Calculated properties

formula  space group  functional  remark  elastic Debye temperature [K]
monoclinic WMoSc$_2$Mg$_2$O$_8$  C2/m  SevenNet-0 (machine-learned potential)  not the ground state; doubtful: it relaxed to a cell whose proportions differ from the given one's by over 8%  377.2